Calculated properties

crystal  system  theory  remark  result
amorphous SiO2 with 4.1 OH per nm²  reaction MoF6 → MoF5* + F* at a full inhibitor layer of ethanol (bound by EtOH + OH* → C2H5O* + H2O; 3.4 per nm²), less one molecule per cell,, 1.45 nm² cell  rev-vdW-DF2//r2SCAN+rVV10  not checked against measurements; one patch of a glass that a learned potential made; the slab has a lower form  apparent activation energy relative to the separated reactants 0.67 eV; transition-state energy relative to the adsorbed state 0.94 eV
clean W(110) surface  reaction HfCp2Me2 → Hf(C5H5)2Me* + Me* (HfCp2Me2 = bis(cyclopentadienyl)dimethylhafnium) at a full inhibitor layer of ethanol (bound by EtOH → C2H5O* + ½ H2; 6.7 per nm²), less one molecule per cell,, supercell area of 1.48 nm²  optB88-vdW//r2SCAN+rVV10  not checked against measurements; an unconfirmed saddle; the reference layer relaxed to a lower form  apparent activation energy relative to the separated reactants 1.65 eV; transition-state energy relative to the adsorbed state 2.46 eV; change in transition-state energy on inhibition, inhibited minus uninhibited, most favourable site on each surface 3.21 eV
amorphous Si$_{3}$N$_{4}$ film surface with NH$_{2}$ and NH site densities of 4.3 and 4.3 nm⁻², respectively  reaction N-H* + MoCl5 → N-MoCl4* + HCl at a full inhibitor layer of trichloro(propyl)silane (bound by Si(nPr)Cl3 + H* → SiC3H7Cl2* + HCl; 2.6 per nm²), less one molecule per cell,, supercell area of 1.16 nm²  optB88-vdW//r2SCAN+rVV10  not checked against measurements; from a constrained structure, not a true saddle; its edge-sharing tetrahedra may be unusually reactive; one patch of a glass that a learned potential made; the slab has a lower form  apparent activation energy relative to the separated reactants 0.35 eV; transition-state energy relative to the adsorbed state 1.16 eV; change in transition-state energy on inhibition, inhibited minus uninhibited, most favourable site on each surface 1.37 eV
clean Cu(111) surface  reaction [CH3O3S]* + HfCp(NMe2)3 → NMe2* + [CH3O3S]Hf(C5H5)(NMe2)2 (HfCp(NMe2)3 = (cyclopentadienyl)tris(dimethylamido)hafnium) at a full inhibitor layer of methanesulfonic acid (bound by MeSO3H → CH3SO3* + ½ H2; 5.4 per nm²), supercell area of 1.48 nm²  r2SCAN+rVV10  not checked against measurements; a surface atom is drawn up, over an unknown barrier; an inhibitor lifts off the surface, over an unknown barrier; from a constrained structure, not a true saddle; the reference layer relaxed to a lower form  apparent activation energy relative to the separated reactants 1.36 eV; transition-state energy relative to the adsorbed state 2.10 eV
Si$_{2}$N$_{2}$O (amorphous)  reaction Si-O + NH3 → Si-NH2 + H-O of one molecule with one Si-O bond, site selected for a low-energy activated complex, Si–O distance 1.63 Å, first shell of 3 O and 1 N for the attacked Si and 2 Si for the leaving O, Si–O–Si = 120°  r2SCAN+rVV10  barely checked against measurements; a learned potential made the glass; probably about 0.2 eV too low, to judge by coupled cluster on molecules; the attacked bond doesn't fully break  transition-state energy relative to the gas-phase molecule and pristine glass 0.25 eV; energy barrier relative to the most stable pre-reaction complex at the bond 1.28 eV
hydroxylated monoclinic ZrO$_{2}$($\bar{1}$11) facet bearing 4.5 bridging OH groups per square nanometer  reaction [C6H6N]* + Hf(NMe2)4 → NMe2* + [C6H6N]Hf(NMe2)3* (Hf(NMe2)4 = tetrakis(dimethylamido)hafnium) at a full inhibitor layer of aniline (bound by aniline + OH* → C6H6N* + H2O; 2.3 per nm²), supercell area of 1.33 nm²  r2SCAN+rVV10  not checked against measurements; from a constrained structure, not a true saddle; the top may be a constrained point on the way into the layer  apparent activation energy relative to the separated reactants -0.51 eV
amorphous HfO$_{2}$ surface bearing 6.7 OH groups per nm²  reaction O-H* + HfCl4 → O-HfCl3* + HCl at a full inhibitor layer of trimethoxy(phenyl)silane (bound by SiPh(OMe)3 + H* → SiC8H11O2* + CH4O; 2.5 per nm²), less one molecule per cell,, supercell area of 1.19 nm²  HSE06-D3(BJ)//r2SCAN+rVV10  not checked against measurements; one patch of a glass that a learned potential made; the reference layer relaxed to a lower form  apparent activation energy relative to the separated reactants -0.84 eV; transition-state energy relative to the adsorbed state 1.77 eV; change in transition-state energy on inhibition, inhibited minus uninhibited, most favourable site on each surface 0.93 eV; reaction energy with the products still adsorbed, referenced to the separated reactants -1.93 eV; energy of the separated products relative to the separated reactants -1.49 eV
clean Ru(0001) surface  reaction HfCpCl3 → Hf(C5H5)Cl2* + Cl* (HfCpCl3 = trichloro(cyclopentadienyl)hafnium) at a full inhibitor layer of acetylacetone (enol) (bound by Hacac → C5H7O2* + ½ H2; 2.5 per nm²), supercell area of 1.57 nm²  rev-vdW-DF2//r2SCAN+rVV10  not checked against measurements; the inhibitors move aside, over an unknown barrier; the top may be a constrained point on the way into the layer  apparent activation energy relative to the separated reactants 0.57 eV; change in transition-state energy on inhibition, inhibited minus uninhibited, most favourable site on each surface 2.96 eV